{"compound": "clean (0001) surface of ruthenium", "system": "(cyclopentadienyl)tris(dimethylamido)hafnium adsorbed on a full inhibitor layer of hexafluoroacetylacetone (enol) (bound by Hhfac → C5HO2F6* + ½ H2; 2.5 per nm²), less one molecule per cell,, surface cell area 1.57 nm²", "method": "r2SCAN+rVV10", "shortest distance from the molecule's C to the surface's Ru [Å]": 2.18, "shortest distance from the molecule's Hf to an inhibitor's F [Å]": 2.36, "height of the precursor's Hf above the undisturbed layer's top heavy atom [Å]": 0.5, "net Bader charge of the adsorbed molecule [e]": 0.51}